Relaxed structures from a DFT study of RuF4 adsorbed on Al/Ru-terminated RuAl(110)

They can include metastable forms and reference structures, such as a clean host or a free molecule. Learned potentials proposed many of the starting structures, and made any amorphous part.

A slab (Al32F4Ru33, net moment 0.3 μB), relaxed in rev-vdW-DF2 with the first 32 atoms held:
69
Lattice="10.3674 0 0 -3.4558 9.7744 0 0 0 22.5" pbc="T T F"
Ru 0.864 1.222 6
Al 3.456 1.222 6
Ru 6.048 1.222 6
Al 8.639 1.222 6
Al 0 3.665 6
Ru 2.592 3.665 6
Al 5.184 3.665 6
Ru 7.776 3.665 6
Ru -0.864 6.109 6
Al 1.728 6.109 6
Ru 4.32 6.109 6
Al 6.912 6.109 6
Al -1.728 8.553 6
Ru 0.864 8.553 6
Al 3.456 8.553 6
Ru 6.048 8.553 6
Al 0 0 8.116
Ru 2.592 0 8.116
Al 5.184 0 8.116
Ru 7.776 0 8.116
Ru -0.864 2.444 8.116
Al 1.728 2.444 8.116
Ru 4.32 2.444 8.116
Al 6.912 2.444 8.116
Al -1.728 4.887 8.116
Ru 0.864 4.887 8.116
Al 3.456 4.887 8.116
Ru 6.048 4.887 8.116
Ru -2.592 7.331 8.116
Al 0 7.331 8.116
Ru 2.592 7.331 8.116
Al 5.184 7.331 8.116
Al 3.395 1.132 10.093
Al 5.248 3.752 10.092
Ru 0.857 1.238 10.241
Al 8.634 1.22 10.185
Ru 7.784 3.65 10.241
Al 0.006 3.667 10.185
Ru -0.863 6.108 10.2
Al 1.728 6.103 10.185
Ru 4.302 6.11 10.241
Al 6.925 6.128 10.195
Al -1.742 8.533 10.194
Ru 0.881 8.55 10.241
Al 3.455 8.558 10.184
Ru 6.046 8.553 10.2
Ru 6.006 1.251 10.422
Ru 2.636 3.634 10.423
Ru 4.318 2.446 12.016
Ru 6.065 4.912 12.212
Ru -0.883 9.747 12.212
Ru 7.76 0.009 12.264
Ru -0.863 2.445 12.272
Al -1.704 4.899 12.338
Ru 0.879 4.874 12.264
Ru -2.591 7.332 12.309
Al -0.001 7.302 12.338
Ru 2.593 7.332 12.272
Al 5.187 7.357 12.338
Al 6.886 9.764 12.337
Al 1.657 2.404 12.643
Al 6.983 2.482 12.637
Al 3.467 4.968 12.644
Al 1.713 9.695 12.636
Ru 4.321 2.443 14.314
F 4.783 0.403 14.381
F 2.244 2.198 14.386
F 6.398 2.687 14.382
F 3.859 4.482 14.387

A slab (Al32F4Ru33), relaxed in rev-vdW-DF2 with the first 32 atoms held:
69
Lattice="10.3674 0 0 -3.4558 9.7744 0 0 0 22.5" pbc="T T F"
Ru 0.864 1.222 6
Al 3.456 1.222 6
Ru 6.048 1.222 6
Al 8.639 1.222 6
Al 0 3.665 6
Ru 2.592 3.665 6
Al 5.184 3.665 6
Ru 7.776 3.665 6
Ru -0.864 6.109 6
Al 1.728 6.109 6
Ru 4.32 6.109 6
Al 6.912 6.109 6
Al -1.728 8.553 6
Ru 0.864 8.553 6
Al 3.456 8.553 6
Ru 6.048 8.553 6
Al 0 0 8.116
Ru 2.592 0 8.116
Al 5.184 0 8.116
Ru 7.776 0 8.116
Ru -0.864 2.444 8.116
Al 1.728 2.444 8.116
Ru 4.32 2.444 8.116
Al 6.912 2.444 8.116
Al -1.728 4.887 8.116
Ru 0.864 4.887 8.116
Al 3.456 4.887 8.116
Ru 6.048 4.887 8.116
Ru -2.592 7.331 8.116
Al 0 7.331 8.116
Ru 2.592 7.331 8.116
Al 5.184 7.331 8.116
Ru 0.85 1.232 10.207
Al 3.441 1.212 10.192
Ru 6.043 1.215 10.229
Al 8.637 1.236 10.22
Al -0.015 3.663 10.22
Ru 2.592 3.665 10.223
Al 5.199 3.668 10.22
Ru -0.859 6.116 10.229
Al 1.743 6.118 10.192
Ru 4.334 6.099 10.206
Al 6.914 6.094 10.22
Al 3.452 8.535 10.192
Al -1.724 8.57 10.192
Ru 0.864 8.552 10.185
Ru 6.048 8.553 10.223
Ru 7.776 3.665 10.29
Al -0.003 0.066 12.333
Al 1.664 2.425 12.333
Ru 4.212 2.437 12.259
Ru 0.972 4.894 12.259
Al 3.519 4.906 12.333
Ru 2.589 7.332 12.306
Al 5.187 7.265 12.333
Ru -2.622 7.434 12.259
Al 0.024 7.365 12.3
Al 1.704 9.74 12.3
Ru 4.35 9.671 12.259
Ru -0.862 9.773 12.305
Al 6.804 2.292 12.402
Ru 9.442 2.486 12.379
Ru 6.109 4.844 12.379
Al -1.62 5.039 12.403
F 6.587 1.983 14.25
Ru 7.775 3.665 14.278
F -1.404 5.347 14.251
F 9.397 2.517 14.523
F 6.153 4.814 14.523

A slab (Al32F4Ru33), relaxed in rev-vdW-DF2 with the first 32 atoms held:
69
Lattice="10.3674 0 0 -3.4558 9.7744 0 0 0 22.5" pbc="T T F"
Ru 0.864 1.222 6
Al 3.456 1.222 6
Ru 6.048 1.222 6
Al 8.639 1.222 6
Al 0 3.665 6
Ru 2.592 3.665 6
Al 5.184 3.665 6
Ru 7.776 3.665 6
Ru -0.864 6.109 6
Al 1.728 6.109 6
Ru 4.32 6.109 6
Al 6.912 6.109 6
Al -1.728 8.553 6
Ru 0.864 8.553 6
Al 3.456 8.553 6
Ru 6.048 8.553 6
Al 0 0 8.116
Ru 2.592 0 8.116
Al 5.184 0 8.116
Ru 7.776 0 8.116
Ru -0.864 2.444 8.116
Al 1.728 2.444 8.116
Ru 4.32 2.444 8.116
Al 6.912 2.444 8.116
Al -1.728 4.887 8.116
Ru 0.864 4.887 8.116
Al 3.456 4.887 8.116
Ru 6.048 4.887 8.116
Ru -2.592 7.331 8.116
Al 0 7.331 8.116
Ru 2.592 7.331 8.116
Al 5.184 7.331 8.116
Al 6.812 6.014 10.133
Al -1.69 8.668 10.125
Al 3.461 1.225 10.218
Ru 6.037 1.226 10.205
Al 8.623 1.194 10.168
Ru 0.847 1.258 10.2
Al -0.002 3.693 10.197
Ru 2.603 3.66 10.203
Al 5.194 3.679 10.226
Ru 7.795 3.669 10.24
Al 1.721 6.098 10.179
Ru 4.302 6.124 10.242
Ru 0.871 8.527 10.248
Al 3.46 8.564 10.202
Ru 6.059 8.504 10.282
Ru -0.913 6.172 10.421
Ru 7.805 7.202 12.027
Ru -0.811 2.3 12.238
Ru 7.758 0.048 12.282
Ru 4.332 2.47 12.299
Al 6.91 2.456 12.313
Ru 0.934 4.89 12.262
Al 3.484 4.916 12.333
Ru 2.503 7.352 12.275
Al -3.403 9.701 12.306
Ru -0.866 9.767 12.275
Al 5.172 0.033 12.367
Al 1.764 2.442 12.359
Al -1.606 4.635 12.525
Ru 6.075 4.909 12.45
Al 5.069 7.383 12.537
Al -0.043 7.341 12.792
Ru 7.503 6.286 14.245
F 5.821 7.605 14.223
F -1.515 4.768 14.373
F -0.889 7.314 14.422
F 6.038 5.017 14.628

A slab (Al32F4Ru33), relaxed in rev-vdW-DF2 with the first 32 atoms held:
69
Lattice="10.3674 0 0 -3.4558 9.7744 0 0 0 22.5" pbc="T T F"
Ru 0.864 1.222 6
Al 3.456 1.222 6
Ru 6.048 1.222 6
Al 8.639 1.222 6
Al 0 3.665 6
Ru 2.592 3.665 6
Al 5.184 3.665 6
Ru 7.776 3.665 6
Ru -0.864 6.109 6
Al 1.728 6.109 6
Ru 4.32 6.109 6
Al 6.912 6.109 6
Al -1.728 8.553 6
Ru 0.864 8.553 6
Al 3.456 8.553 6
Ru 6.048 8.553 6
Al 0 0 8.116
Ru 2.592 0 8.116
Al 5.184 0 8.116
Ru 7.776 0 8.116
Ru -0.864 2.444 8.116
Al 1.728 2.444 8.116
Ru 4.32 2.444 8.116
Al 6.912 2.444 8.116
Al -1.728 4.887 8.116
Ru 0.864 4.887 8.116
Al 3.456 4.887 8.116
Ru 6.048 4.887 8.116
Ru -2.592 7.331 8.116
Al 0 7.331 8.116
Ru 2.592 7.331 8.116
Al 5.184 7.331 8.116
Al 3.45 1.226 10.189
Ru 6.046 1.22 10.2
Al 8.639 1.218 10.176
Al 0.001 3.664 10.241
Al 5.185 3.664 10.196
Al 1.731 6.111 10.176
Ru 4.325 6.108 10.2
Al 6.92 6.103 10.189
Ru 6.05 8.548 10.2
Al -1.726 8.552 10.196
Ru 0.865 8.555 10.2
Al 3.457 8.552 10.223
Ru 0.858 1.254 10.257
Ru 2.56 3.661 10.257
Ru 7.811 3.668 10.257
Ru -0.855 6.075 10.257
Ru 7.812 0.047 12.263
Ru 4.354 2.393 12.271
Al 6.875 2.485 12.314
Al 3.499 4.843 12.314
Ru 6.02 4.934 12.27
Ru 2.561 7.281 12.263
Ru 7.722 7.342 12.27
Al -0.051 7.352 12.314
Al 5.129 7.37 12.345
Al -3.399 9.75 12.314
Al 1.788 9.732 12.345
Ru -0.805 9.76 12.27
Ru 9.464 2.383 12.404
Ru 0.91 4.945 12.404
Al 1.796 2.396 12.533
Al 8.578 4.932 12.533
F 1.688 2.471 14.386
Ru 0.004 3.663 14.369
F -1.679 4.857 14.386
F 9.231 2.054 14.568
F 1.145 5.272 14.568

A slab (Al32F4Ru33), relaxed in rev-vdW-DF2 with the first 32 atoms held:
69
Lattice="10.3674 0 0 -3.4558 9.7744 0 0 0 22.5" pbc="T T F"
Ru 0.864 1.222 6
Al 3.456 1.222 6
Ru 6.048 1.222 6
Al 8.639 1.222 6
Al 0 3.665 6
Ru 2.592 3.665 6
Al 5.184 3.665 6
Ru 7.776 3.665 6
Ru -0.864 6.109 6
Al 1.728 6.109 6
Ru 4.32 6.109 6
Al 6.912 6.109 6
Al -1.728 8.553 6
Ru 0.864 8.553 6
Al 3.456 8.553 6
Ru 6.048 8.553 6
Al 0 0 8.116
Ru 2.592 0 8.116
Al 5.184 0 8.116
Ru 7.776 0 8.116
Ru -0.864 2.444 8.116
Al 1.728 2.444 8.116
Ru 4.32 2.444 8.116
Al 6.912 2.444 8.116
Al -1.728 4.887 8.116
Ru 0.864 4.887 8.116
Al 3.456 4.887 8.116
Ru 6.048 4.887 8.116
Ru -2.592 7.331 8.116
Al 0 7.331 8.116
Ru 2.592 7.331 8.116
Al 5.184 7.331 8.116
Al 6.967 6.167 10.081
Ru 0.87 1.216 10.2
Al 3.451 1.203 10.193
Ru 6.033 1.235 10.242
Al 8.645 1.23 10.161
Al 5.154 3.621 10.196
Al -0.002 3.659 10.201
Ru -0.851 6.108 10.208
Al 1.739 6.084 10.173
Al -1.729 8.542 10.232
Ru 0.861 8.542 10.21
Al 3.453 8.537 10.187
Ru 6.035 8.549 10.25
Ru 2.615 3.65 10.251
Ru 7.733 3.672 10.302
Ru 4.372 6.075 10.393
Ru 7.788 0.049 12.222
Ru 6.168 5.011 12.212
Ru 2.454 7.353 12.248
Ru 2.602 0.022 12.293
Ru -0.832 2.353 12.268
Al 1.682 2.472 12.345
Al -1.623 4.814 12.348
Ru 0.84 4.927 12.278
Ru 7.704 7.173 12.279
Al -3.388 9.718 12.33
Al 1.75 9.764 12.347
Ru 4.252 2.362 12.412
Al 6.949 2.376 12.445
Al -0.124 7.348 12.373
Al 3.327 4.909 12.457
Al 5.026 7.453 12.52
F 5.879 7.469 14.046
Ru 5.393 3.923 14.068
F 3.687 5.061 14.247
F 6.996 2.665 14.268
F 4.125 2.265 14.563
